Simulation summary

Cd4S3Se (Amm2) by AM05 → theoretical smallest direct gap 1.009 eV
Ag3In2CoO6 (#12), on the lattice of Na3In2CoO6 by r2SCAN (remark: doubtful: the gap is so narrow that the bands may be crossed or inverted) → theoretical smallest direct gap 0.420 eV
Li4PCl (#166), +2% biaxial strain in the (0001) plane by revPBE+D3(BJ) → theoretical smallest direct gap 0.966 eV
CuAu-ordered AlGaAs2, +1% uniaxial strain along [100] by HSE06 → theoretical smallest direct gap 1.988 eV